{"formula": "thermal ALD of Mo on Mo(110) from MoH2(EtCp)2, then H2O2", "case": "doses: 10 Pa for 2 s then 100 Pa for 10 s, with 5 s purges", "xc": "a mean-field microkinetic model on r2SCAN+rVV10//rev-vdW-DF2 (worse than guessing on published processes)", "remark": "this model missed its lab check; the precursor already loosens a ligand as it lands; the model has no sink for the precursor's carbon, so any that stays limits growth; saturation is unsure, as dense layers rebuild the surface; no growth of Mo, with solid MoO2 favoured; that may be false, as this functional puts deposition too far uphill", "net Mo atom uptake per ALD cycle at 200 °C [atoms/nm²]": 0.00, "net Mo atom uptake per ALD cycle at 300 °C [atoms/nm²]": 0.00, "net Mo atom uptake per ALD cycle at 400 °C [atoms/nm²]": 0.00}
{"formula": "thermal ALD growth of MoSi2 on the silicon-terminated (112) face of tetragonal MoSi2 by alternating exposures to Mo((CH3)3CN)2(N(CH3)2)2 (first) and SiH3Cl (second)", "case": "doses: 10 Pa for 2 s then 100 Pa for 10 s, with 5 s purges", "xc": "a mean-field microkinetic model on RPBE//rev-vdW-DF2 (worse than guessing on published processes)", "remark": "this model missed its lab check; growth from the precursor alone may be false; the model has no sink for the precursor's carbon, so any that stays limits growth; saturation is unsure, as dense layers rebuild the surface; no growth of MoSi2; that may be false, as this functional puts deposition too far uphill", "net Mo atom uptake per ALD cycle at 400 °C [atoms/nm²]": 0.00, "net Si atom uptake per ALD cycle at 400 °C [atoms/nm²]": 0.00}
{"formula": "Mo3Si thermal ALD with alternating MoO2Br2 and SiH4 pulses, MoO2Br2 first, on Si-terminated Mo3Si(110)", "case": "doses: 10 Pa for 2 s then 100 Pa for 10 s, with 5 s purges", "xc": "a mean-field microkinetic model on RPBE//rev-vdW-DF2 (worse than guessing on published processes)", "remark": "this model missed its lab check; some by-products' volatility is assumed; saturation is unsure, as dense layers rebuild the surface; no growth of Mo3Si, with solid SiO2 favoured; that may be false, as this functional puts deposition too far uphill", "net Mo atom uptake per ALD cycle at 100 °C [atoms/nm²]": 0.00, "net Si atom uptake per ALD cycle at 100 °C [atoms/nm²]": 0.00, "net Mo atom uptake per ALD cycle at 200 °C [atoms/nm²]": 0.00, "net Si atom uptake per ALD cycle at 200 °C [atoms/nm²]": 0.00, "net Mo atom uptake per ALD cycle at 300 °C [atoms/nm²]": 0.00, "net Si atom uptake per ALD cycle at 300 °C [atoms/nm²]": 0.00}